When Ti$_3$V$_3$C$_2$N$_4$ (space group P3m1) is calculated with MACE-MPA-0 (machine-learned potential) (remark: without LO-TO splitting), the ω$_{max}$(Γ) is 606 cm⁻¹.
When ordered Sn$_{0.5}$Ge$_{0.25}$Si$_{0.25}$ (space group P3m1) is calculated with DFT-PBEsol (remark: without LO-TO splitting), the ω$_{max}$(Γ) is 424 cm⁻¹.
When In5AlAs6 (space group P-4m2) is calculated with PET-OMat-S (machine-learned potential) (remark: without LO-TO splitting), the ω$_{max}$(Γ) is 328 cm⁻¹.
We ran DFT-HSE06 on Ca$_2$SnO$_4$ (space group Pbam) (+1.5% biaxial strain in the (001) plane) (remark: without LO-TO splitting) and found that its ω$_{max}$(Γ) is 619 cm⁻¹.
When NaHS (space group I4/m) is calculated with DFT-PBEsol (remark: without LO-TO splitting), the ω$_{max}$(Γ) is 2301 cm⁻¹.
When W3Rh (space group Pm-3m) is calculated with DFT-PBEsol (remark: without LO-TO splitting), the ω$_{max}$(Γ) is 226 cm⁻¹.
We ran HISS on GdCuMnGe2 (space group I-4m2) (remark: without LO-TO splitting) and found that its ω$_{max}$(Γ) is 257 cm⁻¹.
We ran DFT-HSE06 on Pt$_2$CoAl$_3$ (space group P4/mmm) (remark: without LO-TO splitting) and found that its ω$_{max}$(Γ) is 388 cm⁻¹.
We ran DFT (LDA) on MgAg$_2$GeTe$_4$ (space group I$\bar{4}$2m) (remark: without LO-TO splitting) and found that its ω$_{max}$(Γ) is 253 cm⁻¹.
When CuNiSn$_4$ (space group R$\bar{3}$m) is calculated with HISS (remark: without LO-TO splitting), the ω$_{max}$(Γ) is 165 cm⁻¹.
When ScGa2 (space group Cmcm) is calculated with DFT-r2SCAN (remark: without LO-TO splitting), the ω$_{max}$(Γ) is 275 cm⁻¹.
When CeCo₂P₂ (space group I4/mmm) is calculated with DFT-PBEsol (remark: without LO-TO splitting), the ω$_{max}$(Γ) is 372 cm⁻¹.
When Cu3AsS4 (space group I-42m) is calculated with DFT-PBEsol (remark: without LO-TO splitting), the ω$_{max}$(Γ) is 329 cm⁻¹.
When LiYS2 (space group I41/amd) is calculated with MACE-MPA-0+D3(BJ) (machine-learned potential) (remark: without LO-TO splitting), the ω$_{max}$(Γ) is 291 cm⁻¹.
We ran DFT-PBEsol on Ba2AuCu (space group R3m) (+2.4% uniaxial strain along [1-100], other dimensions held) (remark: without LO-TO splitting) and found that its ω$_{max}$(Γ) is 138 cm⁻¹.
We ran MACE-MPA-0 (machine-learned potential) on Ba$_3$Zr$_2$PbO$_9$ (space group P$\bar{3}$m1) (remark: without LO-TO splitting) and found that its ω$_{max}$(Γ) is 725 cm⁻¹.
When YAg$_2$Zn$_2$ (space group I4/mmm) (-1.2% biaxial strain in the (110) plane) is calculated with DFT-r2SCAN (remark: without LO-TO splitting), the ω$_{max}$(Γ) is 240 cm⁻¹.
We ran DFT-PBEsol on zincblende CdSe (+3% uniaxial strain along [110], other dimensions held) (remark: without LO-TO splitting) and found that its ω$_{max}$(Γ) is 160 cm⁻¹. Experiment gives unstrained CdSe (zincblende, F-43m) a zone-centre TO phonon of 169 cm⁻¹ (300 K).
When ordered In$_{0.25}$Ga$_{0.75}$P$_{0.75}$As$_{0.25}$ (space group R3m) (-1.5% biaxial strain in the (0001) plane, other dimensions held) is calculated with DFT-r2SCAN (remark: without LO-TO splitting), the ω$_{max}$(Γ) is 380 cm⁻¹.
We ran MACE-MPA-0 (machine-learned potential) on Rb$_4$IrO$_4$ (space group C2/m) (remark: without LO-TO splitting) and found that its ω$_{max}$(Γ) is 628 cm⁻¹.
When AgInSeTe (space group I2$_1$2$_1$2$_1$) is calculated with DFT-PBEsol (remark: without LO-TO splitting), the ω$_{max}$(Γ) is 190 cm⁻¹.
When Cu$_6$As$_2$O$_6$SeS (space group R3) is calculated with DFT-PBEsol (remark: without LO-TO splitting), the ω$_{max}$(Γ) is 1036 cm⁻¹.
When LiZrIrPb (space group F-43m) is calculated with DFT-PBEsol (remark: without LO-TO splitting), the ω$_{max}$(Γ) is 361 cm⁻¹.
When Ga4N2PAs (space group R3m) (on the lattice of Al4N2PAs) is calculated with MACE-MPA-0 (machine-learned potential) (remark: without LO-TO splitting), the ω$_{max}$(Γ) is 466 cm⁻¹.